Simulation summary

crystal & space group & system & theory & remark & solute-vacancy binding energy (positive if they attract) [eV] \\
\hline
OsAl & Pm$\bar{3}$m, cubic & cadmium diffusion by exchange with a vacancy, on Al's site, paired with a vacancy of Al & optB86b-vdW on r2SCAN geometries & not checked against measurements; in the lowest pair an atom of Os has filled the Al vacancy and left its own site empty & 0.71 \\